{"formula": "Sc3N", "sg": "P-3m1, #164", "xc": "r²SCAN", "remark": "the magnetic order is undecided", "net spin moment [μ_B/atom]": 0.2}
{"formula": "Sn2NbSiS6", "sg": "P1, #1", "xc": "r²SCAN+rVV10", "D_calc [g/cm^3]": 3.88, "energy above the lowest-energy combination of other phases [meV per atom]": 64, "crystal binding energy relative to isolated atoms [eV atom⁻¹]": 4.45, "electronic DOS g(EF) [per eV per atom]": 0.25}